Calculated properties

Compound  System  Method  Remark  Et − EV (+3/+2, o-Hf0.5Zr0.5O2) [eV]  Et − EV (+2/+1, o-Hf0.5Zr0.5O2) [eV]  Et − EV (+1/0, o-Hf0.5Zr0.5O2) [eV]
an O vacancy with added N near the interface of orthorhombic Hf0.5Zr0.5O2(100) on amorphous SiO2  0.3 Å into the orthorhombic Hf0.5Zr0.5O2 from interface 1  HSE06  one site in one model; a metastable level; includes a wider rearrangement of the stack; this method missed its lab check  2.26  2.10  2.22